Computed values

Task: estimate the PBEsol result for Ag$_2$CuS$_2$ (space group No. 14).
Answer: mean distance from the Cu site to its 2 nearest neighbours 2.280 Å